Within transition-state theory on r²SCAN-D4//PBE0-D3(BJ), the gas-phase reaction BCl2(NEtMe) → BCl2(NHMe) + C2H4 (remark: not checked against measurements) is found to have a log10(k∞/s⁻¹) at 200 °C of -21.5, a log10(k∞/s⁻¹) at 300 °C of -15.3 and a log10(k∞/s⁻¹) at 400 °C of -10.9.

Within ωB97X-D3(BJ), the protolytic ligand substitution of NbF5(g) with HN(CH3)2(g) that produces Nb(N(CH3)2)F4(g) and releases HF(g) is found to have an entropy of activation at 298 K and 1 bar (singlet pathway, from separated reactants) of -151.4 J/(mol K) and a vibrational zero-point component of Δ‡H on the singlet PES referenced to the separated reactants of -2.6 kJ/mol.

Within transition-state theory on r²SCAN+rVV10, the reaction Si-O + H2O → Si-OH + H-O of one molecule with one Si-O bond in borophosphosilicate glass with a 3:2:14 molar ratio of boron to phosphorus to silicon (model composition Si28B6P4O75) (for one 1.62 Å Si–O bond chosen for its low-energy transition state, attacked Si coordinated by 4 O, leaving O by 2 Si, Si–O–Si angle 133°) (remark: not checked against measurements; the glass is a bond-switching model; no tunnelling or back reaction) is found to have a log10 of the pre-exponential factor in s⁻¹ at 900 °C, including the zero-point contribution of 13.6.

Within scalar-relativistic PBE0, a two-atom system of uncharged Cr and Cu in free space (collision: head-on, energy: CM frame, electronic state: lowest found) (remark: not checked against measurements) is found to have an apsis of the collision at 1 eV of 1.800 Å, an apsis of the collision at 3 eV of 1.664 Å, an apsis of the collision at 10 eV of 1.438 Å, an apsis of the collision at 30 eV of 1.199 Å, an apsis of the collision at 100 eV of 0.941 Å and an apsis of the collision at 300 eV of 0.720 Å.

Within r²SCAN with HSE06 band edges + a hydrogenic model with r²SCAN's band mass, interstitial Cu in 3C-SiC in F-43m (remark: a lower state may be missing; less sure for a partly filled d or f shell) is found to have a trap level E_t − E_v (1+/0) of 2.19 eV and a trap depth E_c − E_t (1+/0) of 0.04 eV.

interstitial H in amorphous In-Ga-Zn oxide (In:Ga:Zn = 1:2:1) (mean over samples) was studied in HSE06 (relaxed in HSE06) + transition-state theory with r²SCAN prefactors (remark: a learned potential made the glass; the activation energy is too high, to judge by measurements), where its activation energy of the defect diffusion coefficient, charge +1, 100–400 °C equals 1.31 eV.

N on O's site in amorphous InGaZnO4 (at an O site originally bonded to Ga at 1.84 Å, Zn at 1.96 Å, In at 2.19 Å) was studied in r²SCAN (remark: a learned potential made the glass; not checked against measurements, and a related check on crystals missed; the RPA puts such levels lower in energy; one site in one model; includes a lasting rearrangement of the glass), where its trap depth E_c − E_t (1+/1-) equals 0.59 eV.

An O atom (bonded to 3 Ga; 3.12 Å from the defect) at an O vacancy holding one H (charge +1; as H on metal; the missing O was bonded to 4 Ga; nearest metals Ga at 1.8 Å, Ga at 2.1 Å, Ga at 2.2 Å, Ga at 2.3 Å and Ga at 3.4 Å) in amorphous Ga2O3 (a-Ga2O3) was studied in r²SCAN (remark: such values missed their lab check; a learned potential made the glass), where its ¹⁷O quadrupolar coupling constant C_Q equals 5.08 MHz and its EFG asymmetry parameter η equals 0.12.

The reaction O-H* + Mo(PhEt)2 → O-Mo(PhEt)(PhEt·H)* (Mo(PhEt)2 = bis(ethylbenzene)molybdenum) at a full inhibitor layer of acetylacetone (enol) (bound by Hacac + OH* → C5H7O2* + H2O; 3.6 per nm²) on amorphous Al2O3 with 7.2 OH per nm² (1.11 nm² cell) was studied in rev-vdW-DF2//r²SCAN+rVV10 (remark: not checked against measurements; a higher saddle may lie on the way; one patch of a glass that a learned potential made; the slab has a lower form), where its E_TS relative to the separated reactants equals 4.10 eV and its ΔE_TS = E_TS(with inhibitor) − E_TS(without inhibitor), best site on each surface equals 3.64 eV.

a two-atom system of uncharged Cs and Ir in free space (lowest-energy state found, with respect to the isolated atoms) was studied in scalar-relativistic CCSD(T) (remark: not checked against measurements; lacks spin-orbit coupling, which matters here), where its potential energy of interaction with the atoms 2 Å apart equals 0.895 eV, its potential energy of interaction with the atoms 2.2 Å apart equals -0.819 eV and its potential energy of interaction with the atoms 2.4 Å apart equals -1.454 eV.

An O atom (neighbours Ga at 1.86 Å (which has 3 O), In at 2.20 Å (6 O), In at 2.21 Å (6 O), In at 2.40 Å (6 O); 3.1 Å from the defect) at an O vacancy (charge +1; the missing O was bonded to 1 In and 2 Ga; nearest metals Ga at 1.7 Å, In at 1.9 Å, Ga at 2.6 Å, Ga at 3.3 Å and In at 3.4 Å) in a-InGaO (In:Ga = 1:1) was studied in HSE06 on r²SCAN geometries (remark: not checked against measurements; a learned potential made the glass; this form is never the stable one in HSE06), where its isotropic ¹⁷O hyperfine constant a_iso equals -22.8 MHz, its smallest-magnitude ¹⁷O A-tensor principal component equals -15.9 MHz, its ¹⁷O hyperfine coupling A_yy (intermediate-magnitude principal value) equals -16.1 MHz and its principal ¹⁷O HFCC (largest in magnitude) equals -36.5 MHz.

Within r²SCAN-D4//ωB97X-D3(BJ), the gas-phase dissociative ionization e⁻ + MnOCl2 → MnOCl⁺ (rearranged) + Cl + 2 e⁻ (remark: not checked against measurements; a ground state's spin is unsure) is found to have a thermochemical threshold at 0 K of 13.71 eV.